Calculated properties

Y2TeSe (R3m), Se-site P, 1/7 substitution by MS-B86bl -> density of states within about 0.4 eV of the Fermi level 0.284 states/eV per atom
Ca6O5F(010) surface (C2/m), 10.1 Å thick film by r2SCAN+D3(BJ) -> work function 3.04 eV
epsilon-Fe5Al8, Al-site As (12-fold site), 1/16 substitution by PBEsol+DMFT -> largest lasting moment of a d shell in the paramagnet 1.513 μB, largest instantaneous moment of a d shell 2.140 μB
Sc2Ir3Ga (P-3m1) by rev-vdW-DF2 (remark: doubtful: it includes the strain energy of another functional's geometry) -> formation energy -0.85 eV/atom